1T-SnSe2 by PET-OMat-S+D3(BJ) (machine-learned potential) -> bulk modulus 36 GPa